Calculated properties

Q: What does LAK on r2SCAN geometries give for a Zn atom (bonded to 5 O; 3.47 Å from the defect) at interstitial H (charge -1; as a hydroxyl; nearest metals Zn at 2.5 Å, Zn at 2.6 Å, In at 2.6 Å, In at 2.8 Å and Ga at 2.9 Å) in InGaZnO4 in the amorphous phase (remark: such values missed their lab check; a learned potential made the glass; metals trap two of the electrons, and in HSE06 such forms are almost never as stable as charge +1; includes a lasting rearrangement of the glass)?
A: The ⁶⁷Zn C_Q is 18.3 MHz.